Computed values

* Mn₂Fe₂Co (R3̄m): DFT-PBEsol density of states within about 0.2 eV of the Fermi level 1.491 states/eV per atom, shear modulus (Hill average) 168.9 GPa, Young's modulus (Hill average) 428.3 GPa, elastic constant C11 583.2 GPa, elastic constant C12 196.1 GPa, elastic constant C13 146.7 GPa
* Pd2Au6Al, (100) film, about 14 Å thick (on the ordered crystal's own axes), with Pt for the outermost Au: AM05 density of states within about 0.2 eV of the Fermi level 0.388 states/eV per atom
* BaCuSn(010) (C2/m), 8.7 Å thick film: N12 density of states within about 0.2 eV of the Fermi level 0.447 states/eV per atom
* Sc₂PdCu(110) (P4/mmm), 9.2 Å thick film: DFT-PBEsol (remark: doubtful) density of states within about 0.2 eV of the Fermi level 0.777 states/eV per atom